Computed values

rhombohedral CaZrO3 [R-3]
functional: DFT (PBEsol)
theoretical minimum vertical band gap: 4.857 eV

monoclinic ordered Cd0.4Zn0.6Se0.6Te0.2S0.2 [Cm]
functional: DFT (PBEsol)
cell volume per atom: 24.8 Å³/atom

orthorhombic Ga2AlAs3 [C222]
functional: HSE06 hybrid DFT
theoretical VBM–CBM gap: 1.78 eV

MgZnCdSe2Te [Cm]
functional: HSE06 hybrid DFT
heat of formation: -0.87 eV per atom